Computed values

crystal	case	theory	remark	result
α-cristobalite SiO2(101) with 4.9 single silanols per nm²	surface O atom (bonded to Si, and to Hf of the adsorbate; 0.3 Å below the adsorbate-free surface's top heavy atom) beside the adsorbed product of the step O-HfBr3* + H2O → O-HfBr2(OH)* + HBr (earlier: HfBr4 binds at O-H and loses Br as HBr), coverage 0.61 per nm²	PBEsol ΔSCF on r²SCAN+rVV10 geometries	its lab check passed, but had no case like this; the product may have lower forms	O 1s core-level binding energy (CLBE, from the surface's pre-adsorption vacuum level, aligned to one measured peak) 537.03 eV; O 1s binding energy shift relative to the substrate peak -0.91 eV
dangling bond of Si3≡C• type near the SiO2 interface with both polar faces of 4H-SiC (model 4)	0.8 Å into the 4H-SiC from interface 2, the C face, (000-1), of 4H-SiC against SiO2, total charge 0, reaction: C• + H2 → C-H + H	r²SCAN+rVV10	one path at one site in one model; the reactants have a lower arrangement; the same calculation in HSE06 missed its lab check	relative energy of the initial state (zero: separated neutral dangling bond and H2 gas molecule) 0.78 eV
BHBr2(a) → BBr2(a) + H(a) on the Mo(111) facet	-	rev-vdW-DF2	this method missed its lab check; only an estimate, as no saddle converged; a reactant or product has no intact minimum; further bonds break past the saddle	barrier height from the adsorbed reactant to the transition state 0.70 eV; apparent activation energy relative to the gas-phase reactant -2.20 eV
isolated slab of 5 cation layers cleaved from bulk Fm-3m fluorite CeO2 parallel to (111)	H2O coverage of 1 per 51 Å² on each side	LDA on r²SCAN+rVV10 geometries	the same calculation in r2SCAN+rVV10 missed its lab check	surface energy γ (mean of both faces, relative to the crystal and free H2O at 0 K) 0.74 J m⁻²; ΔE per adsorbed H2O with respect to the clean film (negative when adsorption is favored) -0.876 eV